the K2AgBiCl6 (111) surface (space group Fm-3m, no. 225) was studied in r2SCAN+rVV10 (remark: perhaps lowered by a distortion), where its surface formation energy equals 0.21 J m-2.

Within r2SCAN+rVV10, BiPt2Te3 (space group P-3m1, no. 164) is found to have a shear modulus G of 31 GPa and a Young's modulus of 80 GPa.

Within r²SCAN, Ca2In (space group P6_3/mmc, no. 194) is found to have a net magnetic moment μ of 0.00 μB/atom.

Within r2SCAN+rVV10, Pr5CoSb2 (space group Pnma, no. 62) is found to have a mass per unit volume of 7.08 g/cm3, an energy relative to competing phases of -4 meV atom⁻¹ and a density of states at the Fermi level of 0.54 per eV per atom.

the FePt8 (301) surface (space group I4/mmm, no. 139) was studied in r²SCAN (remark: on (301), with the saddle 0.80 eV below the gas), where its r2SCAN H2S(g) dissociative chemisorption barrier equals 0.00 eV.

FeCo6Ga5 (space group Cmmm) was studied in r²SCAN, where its minimum swap energy ΔE_swap over pairs of unlike atoms equals 0.02 eV.

Within r²SCAN, Pd5AuBi2 (space group Pmma, no. 51) is found to have a net magnetic moment μ of 0.00 μB/atom.

ZrReSi (space group Pnma) was studied in r²SCAN, where its mass per unit volume equals 10.28 g/cm3, its energy relative to competing phases equals 135 meV atom⁻¹, its cohesive energy equals 6.67 eV/atom and its density of states at the Fermi level equals 0.61 per eV per atom.